ordered Zn$_{0.5}$Cd$_{0.5}$Ti$_{2}$O$_{5}$ (Amm2) by r2SCAN meta-GGA (remark: doubtful) → electron effective mass 1.60 electron masses
MgCd$_{2}$STe$_{2}$ (I$\bar{4}$m2) by r2SCAN meta-GGA → electron effective mass 0.16 electron masses
Al$_{2}$Ga$_{2}$BP$_{5}$ (R3m) by rev-vdW-DF2 → electron effective mass 0.23 electron masses
CdZn$_{5}$Te$_{5}$Se (Cm) by BLYP → electron effective mass 0.08 electron masses
Cu2AlGaCl8 (C2) by r2SCAN meta-GGA → electron effective mass 0.59 electron masses
ordered CdS$_{0.25}$Se$_{0.5}$Te$_{0.25}$ (P$\bar{4}$m2) by DFT (PBEsol) → electron effective mass 0.05 electron masses
AlGaHgTe$_{3}$Se (P1) by r2SCAN meta-GGA (remark: doubtful) → electron effective mass 0.18 electron masses
Ga$_{3}$B$_{2}$NP$_{4}$ (R3m) by HISS → electron effective mass 0.26 electron masses
YK$_{2}$O$_{6}$Br (Fm$\bar{3}$m) by DFT (PBEsol) → electron effective mass 0.55 electron masses
LaNaTe$_{2}$ (P$\bar{3}$m1) by r2SCAN meta-GGA → electron effective mass 0.82 electron masses
AlInScN$_{3}$ (P3m1) by LDA (VWN) → electron effective mass 0.52 electron masses
Na3Sc2AlSb3H3 (R3) by HISS+SOC (remark: doubtful) → electron effective mass 1.14 electron masses
SrCdC2N4 (R-3m), 1 + 1 superlattice by optB88-vdW → electron effective mass 0.68 electron masses
ordered In$_{0.25}$Ga$_{0.25}$Al$_{0.5}$Sb (P$\bar{4}$2m) by DFT-LDA (remark: doubtful: the gap is so narrow that the bands may be inverted) → electron effective mass 0.11 electron masses
TiZnAg$_{2}$Te$_{4}$ (I$\bar{4}$) by N12 → electron effective mass 0.63 electron masses
BiRbSeTe (R3m) by mBEEF → electron effective mass 0.19 electron masses
Al$_{2}$CaSi$_{2}$O$_{8}$ (P$\bar{3}$) by MS2 → electron effective mass 0.46 electron masses
Ga$_{3}$BP$_{3}$Sb (Amm2) by AK13 → electron effective mass 0.27 electron masses
SnSr$_{2}$ (Fm$\bar{3}$m) by AK13 → electron effective mass 0.97 electron masses
ordered Cs$_{1.5}$Rb$_{0.5}$AuP (Pm) by DFT (PBEsol) → electron effective mass 0.38 electron masses
ordered Hg$_{0.5}$Zn$_{0.5}$S (Pmn2$_{1}$) by r2SCAN+SOC → electron effective mass 0.11 electron masses
BeCdSSe (Pmc21) by SCAN+rVV10 → electron effective mass 0.21 electron masses
GaIrS (Pmn2$_{1}$) by mBJ → electron effective mass 0.64 electron masses
ZnNaSb (P6$_{3}$/mmc) by r2SCAN meta-GGA → electron effective mass 0.09 electron masses
LiGdO$_{2}$ (R$\bar{3}$m) by HSE06 hybrid DFT → electron effective mass 0.48 electron masses
ZrTi3S8 (R-3m) by r2SCAN+D3(BJ) → electron effective mass 0.54 electron masses
ordered In$_{0.25}$Al$_{0.75}$P$_{0.25}$Sb$_{0.75}$ (Pmm2) by r2SCAN+rVV10 → electron effective mass 0.15 electron masses
Li2TlAsBr6 (R-3) by HSE06 hybrid DFT → electron effective mass 0.62 electron masses
AuRbICl (R3m) by r2SCAN meta-GGA → electron effective mass 0.61 electron masses
AlGaAs2O8 (I-4m2) by DFT (PBEsol) → electron effective mass 0.26 electron masses
TiSiC$_{2}$ (Pmn2$_{1}$) by BEEF-vdW → electron effective mass 0.57 electron masses
CdLi$_{2}$GeBr$_{6}$ (R3) by optB88-vdW (remark: doubtful) → electron effective mass 1.14 electron masses